First-principles data

1. N in the Σ5 (001) twist grain boundary of FCC Rh, one solute atom per 0.72 nm²: RPBE (remark: only its sign in r2SCAN was checked against measurements) Rice-Wang change in the work of separation per solute atom (negative if embrittling) (solute at its most stable site on either fracture surface) -1.24 eV